Computed values

* an intermediate of the gas-phase protolysis PtF5I + HI → PtF4I2 + HF, triplet, whose only reacting bonds are the old Pt-F and the new H-F: PBE0-D3(BJ)//ωB97X-D3(BJ) (remark: not checked against measurements; strong spin-orbit coupling is left out) 298 K enthalpy referenced to the isolated reactants -179.2 kJ mol⁻¹
* Ti diffusion along the coincidence interface of Mo(001) with TiN(001), matched at 8:9 surface cells, rotated by 45°, TiN strained by -0.7% and -0.7%: RPBE (remark: the same calculation in r2SCAN missed its lab check; an idealized interface) Q ∥ [010] (incl. any defect formation) 2.21 eV, Q ∥ [-100] (incl. any defect formation) 2.21 eV, activation energy in the easiest direction minus the bulk value -1.88 eV, activation energy in the easiest direction minus the bulk value, plus the segregation energy -2.15 eV
* reaction 7/4 ZrI4(g) + 1/2 Si2Cl6(g) + 7/2 H2(g) → ZrSi(s) + 3/4 ZrCl4(g) + 7 HI(g): RPBE//rev-vdW-DF2 (remark: this method missed its lab check, putting depositions too far uphill) reaction energy from total electronic energies 4.91 eV, ΔG at 200 °C with each gas at 1 bar 3.30 eV, ΔG at 300 °C with each gas at 1 bar 3.01 eV, ΔG at 400 °C with each gas at 1 bar 2.73 eV
* low-cristobalite SiO2 (101) facet terminated by single silanols at 4.9/nm², O atom (in C2H6GaO3; bonded to O and Ga; accepting an H bond from O) of the adsorbed product of the step O-GaMe2* + O3 → O-GaMe(OOOMe)* (earlier: GaMe3 binds at O-H and loses Me as CH4), coverage 0.61 per nm²: HSE06 ΔSCF on r2SCAN+rVV10 geometries (remark: not checked against measurements; the product may have lower forms) O 1s BE shift (reference: O attached to O in O3 vapor) -3.88 eV
* bare (110)-oriented RuAl surface, ordered monolayer of the thiol C11H22S (R-SH → RS* + ½ H2, R = undec-10-enyl), 5.32 molecules per nm², 2 per cell: optB88-vdW on rev-vdW-DF2 geometries (remark: not checked against measurements; r2SCAN+rVV10's magnetism here may be an artefact; noisy by about 0.05 eV) φ (uncoated substrate) 4.91 eV
* Ga-Zn-O in the amorphous phase (Ga:Zn at. ratio 1:1), Ga atom (bonded to 4 O; 2.91 Å from the defect) at an O vacancy holding two H (charge 0; as two H on metals; the missing O was bonded to 2 Ga and 1 Zn; nearest metals Ga at 1.8 Å, Ga at 1.9 Å, Zn at 2.4 Å, Zn at 2.6 Å and Ga at 3.4 Å): HSE06 on r2SCAN geometries (remark: such values missed their lab check; a learned potential made the glass; includes a lasting rearrangement of the glass) ⁷¹Ga quadrupolar coupling constant C_Q -16.9 MHz
* zirconium (Zr) (P63/mmc), C at a vacancy trap site, C next to 6 Zr: r2SCAN ħω_min of the three C normal modes (frozen host) 62 meV, second-lowest of the three local vibrational mode energies of C (host atoms fixed) 66 meV, vibrational quantum hν of C in a rigid host (stiffest of three modes) 67 meV
* ZnO:Mo (P6₃mc) with [Mo] = 5.9×10²⁰ cm⁻³ (1.39% of Zn sites), periodic array of neutral dopants, at the undoped r2SCAN lattice, site symmetry 3m, no spin-orbit coupling: LAK on r2SCAN geometries (remark: not checked against measurements) electron–dopant coupling strength (RMS matrix element × cell volume, Δk = 0.40 Å⁻¹, 0.54 eV from the CB edge) 44 eV Å³
* zero-bias junction of FE HfO2(001) (Pca2_1) with Ti-terminated TiN(111) on both sides, 8 cation planes thick, rock-salt TiN strained to fit the film, abrupt single-domain model, polarization counted from cubic fluorite, with 1/2 O added and 1/2 H added for each outermost cation at its top interface, polarized away from the top interface: PBEsol on r2SCAN+rVV10 geometries (remark: the same calculation in HSE06 missed its lab check) Schottky barrier for electrons Φ_Bn (P away from the contact) 0.94 eV, electron injection barrier at the electrode to which the polarization points 1.08 eV, φ_Bp at the interface where P points from the electrode into the film 3.45 eV, φ_Bp at the interface where P points from the film into the electrode 3.31 eV
* aqueous [Au(NO3)(OH)]⁻, linear, singlet, ligand bound by 1 O; ligand, in any protonation state: nitrate: B3LYP-D4/C-PCM with no outer waters harmonic wavenumber of the highest-frequency mode 3781 cm-1
* adsorbate-free Ge(001)-(2×1), reaction SbH3(g) → SbH2* + H* (dissociative adsorption; SbH2 goes to the Ge atom and H to the Sn atom) at neighbouring atoms of two dimers in one row (bare Ge and bare Sn), 2.56 nm² cell: r2SCAN+rVV10 (remark: not checked against measurements) adsorption energy of the reactant before it reacts (negative values mean binding) -0.80 eV, ΔE_rxn from the separated reactants to the product -1.33 eV
* one-layer AlInSeTe2 sheet isostructural with α-In2Se3, atomic layers Te-Al-Se-In-Te counted from the bottom, the polar form is the one with its fourfold metal below, in the reversed form with its fourfold metal above, on the polar form's lattice: PBEsol with spin-orbit coupling (remark: not checked against measurements) valence band edge E_v at the zone centre relative to the vacuum above the top surface -4.509 eV, M-valley conduction band edge E_c relative to the vacuum level on the upper side -3.556 eV